Calculated properties

crystal, space group, method, result
KNpF8, P4/nmm, r2SCAN, electric field gradient V_zz at K 0.67 ×10²¹ V/m²; potassium electric field gradient (EFG) asymmetry parameter 0.00; magnitude of e²qQ/h at the K site 0.975 MHz; highest nuclear quadrupole resonance frequency of potassium 0.488 MHz; electric field gradient V_zz at Np 65.2 ×10²¹ V/m²; neptunium electric field gradient (EFG) asymmetry parameter 0.00
Rb2ReBr2Cl4, I4/mmm, r²SCAN+rVV10, electric field gradient V_zz at Cl 14.0 ×10²¹ V/m²; chlorine electric field gradient (EFG) asymmetry parameter 0.00; magnitude of e²qQ/h at the Cl site 27.6 MHz; highest nuclear quadrupole resonance frequency of chlorine 13.8 MHz
ZrSrSiO₅, "C2/c, #15", r2SCAN, electric field gradient V_zz at Sr 12.4 ×10²¹ V/m²; strontium electric field gradient (EFG) asymmetry parameter 0.87; magnitude of e²qQ/h at the Sr site 91.5 MHz; highest nuclear quadrupole resonance frequency of strontium 14.3 MHz; electric field gradient V_zz at Zr -18.3 ×10²¹ V/m²; zirconium electric field gradient (EFG) asymmetry parameter 0.32
InPd₂Sm₂, "P4/mbm, #127", r2SCAN, electric field gradient V_zz at Pd 11.9 ×10²¹ V/m²; palladium electric field gradient (EFG) asymmetry parameter 0.41; magnitude of e²qQ/h at the Pd site 190 MHz; highest nuclear quadrupole resonance frequency of palladium 55.2 MHz; electric field gradient V_zz at In 7.78 ×10²¹ V/m²; indium electric field gradient (EFG) asymmetry parameter 0.00
GaTi5S8, C2/m, r2SCAN, electric field gradient V_zz at Ga -1.46 ×10²¹ V/m²; gallium electric field gradient (EFG) asymmetry parameter 0.87; magnitude of e²qQ/h at the Ga site 6.03 MHz; highest nuclear quadrupole resonance frequency of gallium 3.37 MHz
V₄MgCu₃O₁₄, "P1, #1", r²SCAN+U, electric field gradient V_zz at Mg 1.47 ×10²¹ V/m²; magnesium electric field gradient (EFG) asymmetry parameter 0.36; magnitude of e²qQ/h at the Mg site 7.10 MHz; highest nuclear quadrupole resonance frequency of magnesium 2.08 MHz
ScCdF₅, "C2/c, #15", r2SCAN, electric field gradient V_zz at Cd -9.98 ×10²¹ V/m²; cadmium electric field gradient (EFG) asymmetry parameter 0.27; electric field gradient V_zz at Sc 3.55 ×10²¹ V/m²; scandium electric field gradient (EFG) asymmetry parameter 0.49; magnitude of e²qQ/h at the Sc site 18.9 MHz; highest nuclear quadrupole resonance frequency of scandium 3.95 MHz
Rh₃Sc₃Ge₂Si, "P-62m, #189", r2SCAN, electric field gradient V_zz at Ge -5.15 ×10²¹ V/m²; germanium electric field gradient (EFG) asymmetry parameter 0.00; magnitude of e²qQ/h at the Ge site 24.4 MHz; highest nuclear quadrupole resonance frequency of germanium 4.07 MHz; electric field gradient V_zz at Si -1.64 ×10²¹ V/m²; silicon electric field gradient (EFG) asymmetry parameter 0.00
UPdSb2, P4/nmm, r2SCAN, electric field gradient V_zz at Pd 1.82 ×10²¹ V/m²; palladium electric field gradient (EFG) asymmetry parameter 0.15; magnitude of e²qQ/h at the Pd site 29.1 MHz; highest nuclear quadrupole resonance frequency of palladium 8.69 MHz
MoLiSiO₄, "Cmcm, #63", r²SCAN+U, electric field gradient V_zz at Li -0.26 ×10²¹ V/m²; lithium electric field gradient (EFG) asymmetry parameter 0.09; magnitude of e²qQ/h at the Li site 0.247 MHz; highest nuclear quadrupole resonance frequency of lithium 0.124 MHz; electric field gradient V_zz at Mo -8.91 ×10²¹ V/m²; molybdenum electric field gradient (EFG) asymmetry parameter 0.31
ZnAuSr₂, "P2₁/m, #11", r2SCAN, electric field gradient V_zz at Zn 4.26 ×10²¹ V/m²; zinc electric field gradient (EFG) asymmetry parameter 0.59; magnitude of e²qQ/h at the Zn site 12.6 MHz; highest nuclear quadrupole resonance frequency of zinc 3.55 MHz
Tl₂KCl₃, "Immm, #71", r²SCAN+rVV10, electric field gradient V_zz at K 0.43 ×10²¹ V/m²; potassium electric field gradient (EFG) asymmetry parameter 0.57; magnitude of e²qQ/h at the K site 0.629 MHz; highest nuclear quadrupole resonance frequency of potassium 0.332 MHz; electric field gradient V_zz at Tl -1.99 ×10²¹ V/m²; thallium electric field gradient (EFG) asymmetry parameter 0.75